Simulation summary

Ni2La2As (space group Cmcm, orthorhombic)
functional: r²SCAN+rVV10
total magnetic moment per atom: 0.1 Bohr magnetons per atom